DFT results

HSEsol predicts that BeB2S4 (space group I-4) has a calculated band gap of 3.12 eV.
r2SCAN meta-GGA gives CsBaFe2O3N (space group P-1) a volume of 17.3 Å³ per atom.
r2SCAN meta-GGA predicts that strontium thiocyanate (Sr(SCN)2) (space group C2/c) has a calculated least direct gap of 4.31 eV.
r2SCAN+D4 predicts that BiLiS2 (space group R-3m) has a formation energy of -0.87 eV per atom.
HSE06 hybrid DFT predicts that Hf4Lu2CaN4S6 (space group Pm) (spin-restricted) has a volume of 17.9 Å³ per atom.
r2SCAN+rVV10 predicts that IrPtSbTe2 (space group Pna21) has a density of 11.23 g/cm³, an energy above competing phases of 123 meV/atom, a cohesive energy of 4.62 eV/atom and a states at Fermi level of 0.23 per eV per atom.
r2SCAN+rVV10 predicts that Cs3Rb3Au2(N3)4 (space group C2/m) has a density of 4.59 g/cm³ and a cohesive energy of 3.74 eV/atom.
r2SCAN meta-GGA gives Ga2BePd (space group Cmcm) a density of 7.60 g/cm³, an energy above competing phases of 275 meV/atom, a cohesive energy of 3.49 eV/atom and a states at Fermi level of 0.30 per eV per atom.
HSE06 hybrid DFT gives LiBC2O6 (space group C2221) a calculated least direct gap of 8.07 eV.
r2SCAN meta-GGA predicts that Ti2WAu (space group Fm-3m) has a volume of 16.1 Å³ per atom.
r2SCAN+rVV10 gives Be4CaBaN4 (space group P4/mcc) a shear modulus of 37 GPa and a Young's modulus of 100 GPa.
r2SCAN meta-GGA gives Zn2Ni5Ge (space group Pmm2) a bulk modulus of 187 GPa.
r2SCAN meta-GGA predicts that NiLaSrO4 (space group P4/mmm) (remark: the magnetic order is undecided) has a net magnetic moment of 0.00 μB per atom.
r2SCAN meta-GGA predicts that EuRh2H4 (space group I41/a) has a calculated band gap of 0.00 eV.
r2SCAN meta-GGA predicts that Cd3Bi2O6 (space group P-1) has a net magnetic moment of 0.00 μB per atom.
r2SCAN meta-GGA predicts that Cd2PtCa (space group Cmcm) has a shear modulus of 22 GPa and a Young's modulus of 61 GPa.